{"formula": "gaseous AsHPh", "case": "name: hydrido(phenyl)arsenic", "xc": "ωB97X-D3(BJ)", "E_ZPE [eV]": 2.689}
{"formula": "Pd5Ga3", "sg": "No. 55", "case": "r2SCAN cell and atomic positions, with b > a > c", "xc": "r²SCAN with spin–orbit coupling", "areal ballistic conductance for transport normal to the (001) plane [×10¹⁵ S/m²]": 0.461, "areal ballistic conductance for transport normal to the (100) plane [×10¹⁵ S/m²]": 0.400, "areal ballistic conductance for transport normal to the (010) plane [×10¹⁵ S/m²]": 0.379, "areal ballistic conductance for transport normal to the (110) plane [×10¹⁵ S/m²]": 0.391, "areal ballistic conductance for transport normal to the (101) plane [×10¹⁵ S/m²]": 0.447, "areal ballistic conductance for transport normal to the (011) plane [×10¹⁵ S/m²]": 0.460}